DFT results

- V_O complex with 2 N replacing 2 neighboring O, near the a-HfO2/a-InGa3Zn2O8 interface, 0.7 Å into the amorphous InGa3Zn2O8 from interface 1: TASK (remark: one site in one model; shallow levels aren't counted; the defect moves or rebonds away from this site; includes a wider rearrangement of the stack) stable charge with the Fermi level at the VBM of amorphous InGa3Zn2O8 4 e, stable charge with the Fermi level at the CBM of amorphous InGa3Zn2O8 0.00 e
- near-interfacial V_O defect with one H atom added, a-Al2O3 on a-InGa3Zn2O8, 0.3 Å into the amorphous InGa3Zn2O8 from interface 1: TASK (remark: one site in one model; shallow levels aren't counted; the passivant doesn't stay bonded at the defect; includes a wider rearrangement of the stack; its depth differs with its charge) stable charge with the Fermi level at the VBM of amorphous InGa3Zn2O8 3 e, stable charge with the Fermi level at the CBM of amorphous InGa3Zn2O8 1 e